Computed values

We ran DFT-r2SCAN on GeRu in P6/mmm, #191 and found that its average volume per atom is 16.6 Å³ per atom.
We ran DFT-PBEsol on TaRu8 in I4/mmm and found that its average volume per atom is 13.8 Å³ per atom.